Simulation summary

crystal & symmetry & system & method & remark & result \\
\hline
ZnTe (zinc telluride) & - & nitrogen-for-tellurium substitution (N_{Te}), charge -1, Td symmetry, atom: the defect's N, with 4 Zn as neighbours & r²SCAN & - & highest single-atom vibrational wavenumber with all other atoms frozen 490 cm⁻¹; ν̃_E (intermediate-stiffness axis, all other atoms fixed) 490 cm⁻¹; Einstein wavenumber along the softest principal axis (all other atoms fixed) 489 cm⁻¹ \\
3C-SiC & F-43m & interstitial Si, 3C polytype, charge +2, Td symmetry, atom: the defect's Si, with 4 C and 6 Si as neighbours & HSE06 at r2SCAN's lattice & the ground state's spin is unsure; another spin is lower in r2SCAN & highest single-atom vibrational wavenumber with all other atoms frozen 531 cm⁻¹ \\
zinc-blende SiGe & - & antimony-for-silicon substitution paired with a boron-for-silicon substitution (Sb_{Si}–B_{Si}), an ordered alloy, charge 0, Cs symmetry, atom: the defect's B, with 4 Ge as neighbours & r²SCAN & - & highest single-atom vibrational wavenumber with all other atoms frozen 543 cm⁻¹; ν̃_E (intermediate-stiffness axis, all other atoms fixed) 528 cm⁻¹; Einstein wavenumber along the softest principal axis (all other atoms fixed) 524 cm⁻¹ \\
wurtzite AlN & P63mc & Ga on Al's site next to O on N's site, charge -1, C1 but nearly Cs symmetry, atom: the defect's O, with 3 Al as neighbours & PBEsol at r2SCAN's lattice & - & highest single-atom vibrational wavenumber with all other atoms frozen 649 cm⁻¹ \\
wurtzite GaN & P63mc & B on Ga's site next to a vacancy of Ga, charge -1, C1 symmetry, atom: the defect's B, with 4 N as neighbours & r²SCAN & - & highest single-atom vibrational wavenumber with all other atoms frozen 686 cm⁻¹; ν̃_E (intermediate-stiffness axis, all other atoms fixed) 628 cm⁻¹; Einstein wavenumber along the softest principal axis (all other atoms fixed) 586 cm⁻¹ \\
CuAu-type InGaAs2 & - & sulfur-for-arsenic substitution paired with a beryllium-for-gallium substitution (S_{As}–Be_{Ga}), In and Ga in alternate (001) planes (the real alloy is mostly random), charge 0, Cs symmetry, atom: the defect's Be, with 1 S and 3 As as neighbours & r²SCAN & - & highest single-atom vibrational wavenumber with all other atoms frozen 423 cm⁻¹; ν̃_E (intermediate-stiffness axis, all other atoms fixed) 414 cm⁻¹; Einstein wavenumber along the softest principal axis (all other atoms fixed) 306 cm⁻¹ \\
GaAs (gallium monoarsenide) & - & hydrogen in an interstitial position paired with an arsenic monovacancy (H_{i}–V_{As}), charge +2, C3v symmetry, atom: the defect's H, with 1 Ga as neighbours & r²SCAN & - & highest single-atom vibrational wavenumber with all other atoms frozen 1631 cm⁻¹; ν̃_E (intermediate-stiffness axis, all other atoms fixed) 516 cm⁻¹; Einstein wavenumber along the softest principal axis (all other atoms fixed) 516 cm⁻¹ \\